compound & case & functional & remark & result \\
\hline
the reaction Al(CH3)Cl2* → Al(CH3)Cl* + Cl* on Al-terminated θ-CuAl2(001) & - & r2SCAN+rVV10//rev-vdW-DF2 & this method puts whole depositions too far uphill & reaction energy (each species adsorbed separately) 0.11 eV \\
bond scission of adsorbed CH2CH that gives C2H2* and H* on iridium (111) & - & optB88-vdW//rev-vdW-DF2 & not checked against measurements & reaction energy (each species adsorbed separately) -0.29 eV \\
CHCCH* → CHC* + CH* on Mo(110) & - & RPBE//rev-vdW-DF2 & not checked against measurements & reaction energy (each species adsorbed separately) -0.83 eV \\
bond scission of adsorbed NH2NH that gives NHNH* and H* on ruthenium (10-15) & - & r2SCAN+rVV10//rev-vdW-DF2 & not checked against measurements & reaction energy (each species adsorbed separately) -0.61 eV \\
acetylacetonate transfer from adsorbed Al(acac) to the Rh(111) surface to leave a bare Al adatom & acac: acetylacetonate & optB88-vdW//rev-vdW-DF2 & this method puts whole depositions too far uphill & reaction energy (each species adsorbed separately) 1.41 eV \\
Ta(NH2)Cl* isomerization to Ta(HCl)(NH)* on ε-TaN(10-11) (N termination) & - & r2SCAN+rVV10//rev-vdW-DF2 & this method puts whole depositions too far uphill & reaction energy (each species adsorbed separately) 2.59 eV \\
the reaction TiBr4* + H* → TiBr3* + HBr* on Si-terminated C49-TiSi2(021) (axes a < c < b) & - & optB88-vdW//rev-vdW-DF2 & this method puts whole depositions too far uphill; the surface itself rearranges & reaction energy (each species adsorbed separately) 0.30 eV \\
β-Si3N4(0001) with 6.0 OH and 6.0 NH per nm² & reaction O-H* + Hf(NMe2)4 → O-Hf(NMe2)3* + HNMe2 (Hf(NMe2)4 = tetrakis(dimethylamido)hafnium) at a full inhibitor layer of bis(dimethylamino)dimethylsilane (bound by SiMe2(NMe2)2 + H* → SiC4H12N* + C2H7N; 2.0 per nm²), 1.50 nm² cell & ωB97M-V//r2SCAN+rVV10 & not checked against measurements; the separated products may be too high; the slab has a lower form & reaction energy (from the separated reactants to the separated products) 0.62 eV \\
reaction Cu(hfac)2* + O* → Cu(CF3C(O)CC(CF3)O)(hfac)* + OH* on Cu(111) & hfac: hexafluoroacetylacetonate & RPBE//rev-vdW-DF2 & this method puts whole depositions too far uphill & reaction energy (each species adsorbed separately) 0.36 eV \\
methylated amorphous SiO2 with 2.8 × 10¹⁴ Si-CH3/cm² and 1.4 × 10¹⁴ OH/cm² (SiOCH model) & reaction Mo(PhEt)2 → Mo(PhEt)* + PhEt (Mo(PhEt)2 = bis(ethylbenzene)molybdenum), 1.45 nm² periodic slab model & HSE06-D3(BJ)//r2SCAN+rVV10 & not checked against measurements; one patch of a glass that a learned potential made; the slab may have a lower form & reaction energy (from the separated reactants to the adsorbed products) 1.33 eV; reaction energy (from the separated reactants to the separated products) 2.13 eV; desorption energy of the gaseous product 0.80 eV \\
the reaction CCN* → CN* + C* on Ni/Si-terminated NiSi(111) & - & RPBE//rev-vdW-DF2 & not checked against measurements; the surface itself rearranges & reaction energy (each species adsorbed separately) 0.28 eV \\
the reaction CH3CHCHC* → CH2CHCHC* + H* on Ru/Si-terminated CsCl-type RuSi(110) & - & r2SCAN+rVV10//rev-vdW-DF2 & not checked against measurements & reaction energy (each species adsorbed separately) 0.56 eV \\
H-terminated Si(111) (one H per surface Si atom) & etch step (*Si)SiHCl2 → *SiH + SiCl2(g) (SiCl2 leaving), lateral cell size: 1.15 nm² & HSE06-D3(BJ)//r2SCAN+rVV10 with a ωB97M-V cluster correction & not checked against measurements & reaction energy (to the adsorbed products, before desorption) 1.45 eV \\
CH2CCHCCH2* → CH2CCHCCH* + H* on Al/Ni-terminated NiAl(110) & - & RPBE//rev-vdW-DF2 & not checked against measurements & reaction energy (each species adsorbed separately) 0.31 eV \\
the reaction Ni(cyclo[CCHCHCHCH])(NO)* → Ni(NO)* + cyclo[CCHCHCHCH]* on Si-terminated NiSi2(111) & - & RPBE//rev-vdW-DF2 & this method puts whole depositions too far uphill & reaction energy (each species adsorbed separately) 0.09 eV \\
reaction of Ti(N(CH3)2)2Cl2* with AlI2* to form Ti(N(CH3)2)2Cl* and AlClI2* on Al-terminated Al3Ti(110) & - & r2SCAN+rVV10//rev-vdW-DF2 & this method puts whole depositions too far uphill & reaction energy (each species adsorbed separately) 0.04 eV \\